Sr2AgGa4Ge3 (C222), As substituting for Ge (4-fold site), 1 in 9 by SOGGA -> near-Fermi-level density of states (DOS, window half-width ≈ 0.4 eV) 0.317 states/eV per atom
Ti2TlC MAX phase, point defect N_C, 1 out of 8 by PBEsol -> near-Fermi-level density of states (DOS, window half-width ≈ 0.4 eV) 0.368 states/eV per atom
orthorhombic Sr2CuO3 (No. 71), point defect C_O (next to 1 Cu), 1 out of 15 by WC -> near-Fermi-level density of states (DOS, window half-width ≈ 0.4 eV) 0.270 states/eV per atom
hexagonal BaSr2Ga2Al3 (No. 194) by r2SCAN -> near-Fermi-level density of states (DOS, window half-width ≈ 0.4 eV) 0.377 states/eV per atom
Fe6Pt2PdNi (P4mm) by PBEsol -> near-Fermi-level density of states (DOS, window half-width ≈ 0.4 eV) 0.938 states/eV per atom, DOS spin polarization near EF -34.45 %, maximum local spin moment 2.945 Bohr magnetons
CaNi3O4 (Pm-3n), neutral Ni vacancy, 32-atom cell by r²SCAN+rVV10 -> near-Fermi-level density of states (DOS, window half-width ≈ 0.4 eV) 0.184 states/eV per atom, DOS spin polarization near EF -26.85 %, net μ_spin per cell 3.684 Bohr magnetons, maximum local spin moment 1.110 Bohr magnetons
hexagonal Nb4AlC2As (No. 187), neutral point defect V_As, supercell of 32 atoms by PBEsol -> near-Fermi-level density of states (DOS, window half-width ≈ 0.4 eV) 0.410 states/eV per atom
trigonal Hf4S3Se3Te2 (No. 156), neutral point defect V_Hf (site 3 of 4), supercell of 36 atoms by TM -> near-Fermi-level density of states (DOS, window half-width ≈ 0.4 eV) 0.130 states/eV per atom